Computed values

Within MACE-MPA-0 (machine-learned potential), a neutral Ag-on-Sn antisite (site 5 of 5) in Au4AgCu2Sn5 in P3m1 (36-atom cell, from the pure elements) is found to have a ΔEf of 0.59 eV.
Within r²SCAN, neutral antisite Zr on the Co sublattice (site 1 of 4) in Zr₃Co₈Ni in Cm (36-atom cell, μi = μi(pure element)) is found to have a ΔEf of 0.88 eV.